Simulation summary

Within rev-vdW-DF2, the reaction CCH2CH2CCCHCHC* → CCH2CH2C* + CCHCHC* on Ru(0001) is found to have a C–C separation in the transition state of the bond undergoing scission of 2.22 angstrom, an abs(ν_imag) at the TS, rigid slab of 132 1/cm, a total net Bader charge of the adsorbed species in the TS geometry of -1.62 e and a ΔE_ZPE‡ for the forward reaction of -0.07 eV.